Computed values

compound  symmetry  case  functional  remark  result
C54-TiSi2  -  titanium vacancy defect adjacent to gold replacing titanium, lowest-energy state along the hop path  r2SCAN meta-GGA  a rival form or path lies close; not checked against measurements  defect relaxation volume -0.1 Å^3
GeAsSe  No. 52  antimony replacing selenium  r²SCAN+rVV10 with HSE06 band edges  this method missed its lab check  most positive thermodynamically stable charge state 1 e; lowest charge state that is stable -1 e